Calculated properties

| Compound | Case | Functional | Remark | Result |
|---|---|---|---|---|
| hexagonal InN | boron interstitial | r2SCAN with HSE06 band edges + a hydrogenic model with r2SCAN's band mass | an unsure finite-size correction; a lower state may be missing; this method missed its lab check | (+2/+1) thermodynamic transition level below the conduction band edge 0.02 eV; donor ionization energy (+1/0) 0.01 eV |
| N vacancy with added O near the Si₃N₄/Si(001) interface | 2.1 Å into the amorphous Si3N4 from interface 1 | TASK | one site in one model; shallow levels aren't counted; includes a wider rearrangement of the stack; the defect moves or rebonds away from this site | preferred charge state for a Fermi level at the Si valence-band edge 1 e; charge state of lowest formation energy at the Si conduction band minimum -1 e |
| polar orthorhombic (Pca21) HfO2 with Sc on 6.25% of the cation sites and Mo on 3.12% of the cation sites | stress-free, one quasi-random Hf29Sc2MoO64 cell | DFT-LDA | - | mean static dielectric constant at fixed strain 22.2; low-frequency dielectric constant along [100], the long axis, at constant strain 19.8; ε_22^S (static) 24.5; clamped static relative permittivity along the polar axis c 22.4 |
| Si4O5N2 on Si(001) | Si atom (bonded to 2 O at 1.63 Å and 2 N at 1.71 to 1.78 Å; bonded to the added O; 4.1 Å into the amorphous Si4O5N2 from the interface) at a Si dangling bond (backed by two N and one O) with added OH (charge 0; 4.2 Å into the amorphous Si4O5N2 from the interface) in a stack | HSE06 ΔSCF | atoms' shifts narrowly missed their lab check; one small model of the interface; the frozen core made Si's shifts 12% too large in test molecules | Si 2p chemical shift relative to the same atom in the absence of the defect 0.59 eV |
| dissociation of adsorbed CH₃CHCH₂ into adsorbed CH₂CHCH₂ and H on AlCl-precovered Al/Co-terminated CoAl(110) (6.6 AlCl/nm²) | 0.91 nm² cell | r2SCAN+rVV10//rev-vdW-DF2 | not checked against measurements; an adsorbed state may be short-lived; the slab's lower magnetic state isn't used | energy change of the surface reaction, each species adsorbed on its own 0.56 eV |
| a Si dangling bond (backed by two O and one Si) near the interface of SiO2 on Si0.75Ge0.25(110) strained to Si | 1.4 Å into the amorphous SiO2 from interface 1, total charge -1, reaction: Si-H → H in one of that atom's back bonds | r2SCAN meta-GGA | one path at one site in one model; the bonds that change differ from those named; an end point may not be fully relaxed; the reactants have a lower arrangement; only H's modes are counted; the same calculation in HSE06 missed its lab check | zero-point energy of the transition state minus that of the reactant state, with hydrogen -0.062 eV; ZPE correction to the forward barrier (D) -0.044 eV; ΔZPE of the reverse barrier with hydrogen -0.060 eV; ΔZPE of the reverse barrier with deuterium -0.042 eV; zero-point energy of the products minus that of the reactants, with hydrogen -0.002 eV; reaction-energy shift from zero-point motion for ²H -0.002 eV |
| (Zn, Ge)-codoped GaN in the rocksalt structure (12.5% and 12.5% of cation sites, respectively) | stress-free, one quasi-random Ga36Zn6Ge6N48 cell | HSE06 on r2SCAN+rVV10 geometries | this method missed its lab check | calculated E_gap (counting any defect levels) 1.35 eV |
| AlN(10-10), with one NH2 on each top Al and one H on each top N | band of the bend of NH bonded to three Al (the 3rd highest in wavenumber of 4 such; 2 modes per cell) at the reacting site before the step N-H* + N-Hf(NH2)3* → (N)2Hf(NH2)2* + NH3 (earlier: HfCl4 binds at N-H and loses Cl as HCl, then NH3 replaces the grafted group's Cl with NH2, releasing HCl (three times)), 0.9 nm² cell | DFT (PBEsol) | not checked against measurements; another conformer than in r2SCAN+rVV10; rough, from few k-points | infrared band strength per cell, summed over the two in-plane axes 190 km/mol |
| amorphous In-Ga-Zn oxide (In:Ga:Zn = 4:1:1) | In atom (bonded to 5 O; 2.63 Å from the defect) at interstitial H (charge -1; as a hydroxyl; nearest metals Zn at 2.3 Å, In at 2.6 Å, In at 2.6 Å, Zn at 2.9 Å and In at 3.0 Å) | LAK on r2SCAN geometries | such values missed their lab check, which had only other elements; a learned potential made the glass; it may ionize in a larger cell; metals trap two of the electrons, and in HSE06 such forms are almost never as stable as charge +1 | QCC C_Q for In-115 343 MHz |
| amorphous In-Ga oxide (In:Ga = 2:1) | O atom (bonded to 3 In at 2.05 to 2.18 Å), defect-free, quenched sample 6 | r2SCAN meta-GGA | such values missed their lab check; a learned potential made the glass | ¹⁷O quadrupolar coupling constant C_Q 5.24 MHz; electric field gradient asymmetry parameter 0.63 |
| melt-quenched amorphous InGaZnO₄ (quench rate 270 K/ps) | O atom (bonded to 2 In, 1 Ga and 1 Zn; 3.64 Å from the defect) at interstitial H (charge +1; as a hydroxyl; nearest metals Ga at 2.4 Å, Zn at 2.5 Å, Ga at 3.2 Å, Ga at 3.3 Å and In at 3.4 Å) | r2SCAN meta-GGA | not checked against measurements; a learned potential made the glass; without the cell's charged background, about 0.2 eV higher per unit of positive charge; with the core hole its sign may differ | initial-state O 1s core-level binding energy shift relative to the O average in the defect-free film 0.94 eV; initial-state ΔBE(O 1s) vs. the same atom without the defect 0.44 eV |
| bilayer of GaSe-type Ga2SSe (S-Ga-Ga-Se from the bottom) on GaSe-type Ga2SSe (Se-Ga-Ga-S from the bottom) midway between AbbA BaaB and AbbA CbbC stacking | sites lettered from the bottom, anions in capitals | HSE06-D3(BJ) on r2SCAN+rVV10 geometries | not checked against measurements; sensitive to the layer spacing, which this method didn't relax | total energy relative to AbbA BaaB stacking 18.01 meV per unit cell |